DFT results

With r2SCAN+rVV10, we obtain for the reaction Co* + 2 Cl* + 2 THF(g) → Co vacancy + CoCl2(THF)2(g) at a top Co atom (originally bonded to 5 Cl) on CoCl2 (10-14) (simulation cell with a 1.49 nm² cross-section parallel to the surface) (remark: not checked against measurements) a ΔE_rxn per atom removed (overall reaction) of 0.74 eV.